{"compound": "FrNa2AsO4", "space_group": "I-42m, #121", "method": "r²SCAN", "formation energy [eV per atom]": -1.81}
{"compound": "CdAl2SeTe3", "space_group": "P1, #1", "method": "SG4", "volume [Å³ per atom]": 29.9}
{"compound": "FeB-type titanium monosilicide", "method": "HSE06", "lowest optical phonon at the zone centre (negative if imaginary) [cm⁻¹]": 177.0}
{"compound": "Pt3Se6S2", "space_group": "P1, #1", "method": "HSE06", "computed band gap [eV]": 0.00}
{"compound": "ordered TiSi0.75Ge0.25", "space_group": "Cmmm, #65", "method": "HSE06", "computed band gap [eV]": 0.00}
{"compound": "β-lead fluoride", "method": "r²SCAN", "lattice constant a [Å]": 5.919, "density [g/cm³]": 7.854, "mean distance to the nearest neighbour [Å]": 2.563, "shortest distance from Pb to another atom [Å]": 2.563, "measured": "a = 5.954 Å (fluorite or antifluorite type), density = 7658 kg/m³ (cubic, fluorite type (C1))"}
{"compound": "NaPtPO4", "space_group": "I4/mcm, #140", "method": "PBEsol", "volume [Å³ per atom]": 14.8}
{"compound": "Sc4S2TeSeH4", "space_group": "C2/m", "method": "r²SCAN", "remark": "without LO-TO splitting", "highest zone-center phonon frequency [cm⁻¹]": 1175}
{"compound": "CsKOsO4", "space_group": "I-4", "method": "MACE-MPA-0 (machine-learned potential)", "elastic constant C44 [GPa]": 1.29, "Poisson's ratio (Hill average)": 0.414, "longitudinal speed of sound in a polycrystal [km/s]": 2.456, "transverse speed of sound in a polycrystal [km/s]": 0.939, "elastic Debye temperature [K]": 106.0}
{"compound": "ZrMo", "space_group": "P4/nmm, #129", "method": "PET-OMAD-S (machine-learned potential)", "formation energy [eV per atom]": -0.03}
{"compound": "Zn2GeSiAs4", "space_group": "I-4, #82", "method": "PBEsol", "elastic constant C13 [GPa]": 52.97, "elastic constant C33 [GPa]": 108.4, "elastic constant C44 [GPa]": 55.07, "Poisson's ratio (Hill average)": 0.254, "longitudinal speed of sound in a polycrystal [km/s]": 5.032, "transverse speed of sound in a polycrystal [km/s]": 2.890}
{"compound": "Ti4BN3", "space_group": "Pm-3m, #221", "system": "at the lattice parameters of Zr4BN3", "method": "HSE06", "computed band gap [eV]": 0.00}